Crystal; Space group; Method; Volume [Å³/atom]
monoclinic O12 Rb2 Sr2 W3; C2, monoclinic; r2SCAN meta-GGA; 23